{"compound": "homogeneous gas-phase protolytic reaction between MoF5 and N2H4 producing Mo(NH2NH)F4 and HF", "method": "ωB97X-D3(BJ)", "activation entropy at 298 K and 1 bar (from separated reactants, doublet path) [J/(mol K)]": -189.8, "zero-point contribution to the activation enthalpy (from separated reactants, doublet path) [kJ/mol]": -1.2}
{"compound": "cubic diamond (C)", "system": "B_{C}-H_{i} complex, total magnetic moment 0 μB for q = 0 and 1 μB for q = -1", "method": "HSE", "remark": "the pair isn't bound at some charges; from an extrapolated curve; such values missed their lab check", "relaxation energy (charge -1, from the geometry of charge 0) [eV]": 3.11}